Computed values

Sn$_{2}$CaTe$_{3}$ (1 0 0) (Immm, no. 71), d$_{slab}$ = 11.2 Å by DFT (PBEsol) -> ionization energy 4.13 eV
LiPoO$_{2}$Br (0 1 0) (P2$_{1}$/m, no. 11), d$_{slab}$ = 8.2 Å by hybrid DFT (HSE06) -> ionization energy 7.15 eV
HCdOF, slab cut parallel to the (010) plane, ~11 Å thick, indexed on the ordered crystal's axes, outermost F replaced by Br by N12-SX -> ionization energy 7.02 eV
α-SnO (P4/nmm, no. 129), free-standing 2D crystal, 3L by r²SCAN+D3(BJ) -> ionization energy 4.39 eV; vs measured: SnO (P4/nmm): ionisation energy 4.65 eV (film, p-type, measured in air, photoelectron spectroscopy in air)
Na3BrI2 (Immm), (100) surface, 11.0 Å film by HSEsol -> ionization energy 6.35 eV
BaMg2Bi2 (I4/mmm), (101) surface, 17.6 Å film by DFT (PBEsol) -> ionization energy 4.20 eV
HfLaSbO$_{6}$ (11$\bar{2}$0) (P312, no. 149), d$_{slab}$ = 8.1 Å by hybrid DFT (HSE06) -> ionization energy 7.74 eV
CdRb$_{2}$F$_{2}$Cl$_{2}$, slab cut parallel to the (100) plane, ~9 Å thick, indexed on the ordered crystal's axes, outermost Cd replaced by Hg by DFT (r2SCAN) -> ionization energy 5.69 eV
MnHfO$_{4}$ (0 1 0) (P2/c, no. 13), d$_{slab}$ = 5.1 Å by HISS (remark: not the ground state) -> ionization energy 9.23 eV
TiSe$_{2}$ (0 0 1) (Fd$\bar{3}$m, no. 227), d$_{slab}$ = 7.5 Å by hybrid DFT (HSE06) -> ionization energy 5.81 eV
HfSSe (Cm, no. 8), free-standing 2D crystal, 2L by r²SCAN+D3(BJ) (remark: doubtful) -> ionization energy 6.14 eV
CdZnSeTe (Cc), (010) surface, 8.6 Å film by HISS -> ionization energy 6.28 eV
SiSe (Cmc21), sheet, 1 layer by r²SCAN+D4 -> ionization energy 4.98 eV
2H-SnS$_{2}$, free-standing 2D crystal, 1L nanosheet by PBEsol+D3 -> ionization energy 6.67 eV; vs measured: SnS2 (P-3m1): ionisation energy 6.44 eV (single crystal, 300 K, slight surface contamination, possible band bending, XPS)
Sn2Si5C (Cm), (010) surface, 7.7 Å film by hybrid DFT (HSE06) -> ionization energy 4.99 eV
AuSr$_{2}$N (11$\bar{2}$0) (R$\bar{3}$m, no. 166), d$_{slab}$ = 7.6 Å by DFT (r2SCAN) -> ionization energy 2.69 eV